Computed values

Sc3AlO6 in R3 by GGA-PBE (remark: doubtful) => me* 2.63 m0
Li2ZnSnS4 in I-4 by GGA-PBEsol => me* 0.35 m0
w-boron nitride in P63mc, -1.2% [1-100] uniaxial strain by GGA-PBEsol => me* 0.41 m0
KBiTe2 in R-3m, (0001) biaxial strain, ε = +1.6% by DFT-LDA => me* 0.13 m0
AgBiF4 in Cmmm by GGA-PBE => me* 0.86 m0
beta-TaNO in P21/c, under uniaxial strain of -3.6% in the [001] direction, other dimensions fixed by GGA-PBE => me* 0.84 m0
HfZrGe2O8 in Cm by RPBE => me* 0.59 m0
ordered Mo0.5W0.5Te2 in P-6m2 by revTPSS => me* 0.44 m0
LiScSe2 in Pna21, in the LiInSe2 lattice by r²SCAN => me* 2.31 m0
ordered ZnS0.25Se0.5Te0.25 in Ama2 by GGA-PBE => me* 0.10 m0
ordered In0.125Ga0.5Al0.375N in Cm, +3% [001] uniaxial strain by r²SCAN => me* 0.20 m0
InGa2P3 in Cm, +1.5% [100] uniaxial strain by r²SCAN => me* 0.39 m0
ordered In0.25Ga0.25Al0.5P in Pm by GGA-PBEsol => me* 0.26 m0
HfSiC2 in P63mc by WC => me* 0.31 m0
ZnGeO2 in C2/m by rev-vdW-DF2 => me* 0.21 m0
manganese titanate-II, under 2.5 GPa by r²SCAN => me* 1.74 m0